With r²SCAN+rVV10, we obtain for the (10-10) facet of Cr2Mn [P-3m1, no. 164] (slab thickness = 10.2 Å) a DOS within ~0.2 eV of EF of 1.177 states/eV per atom.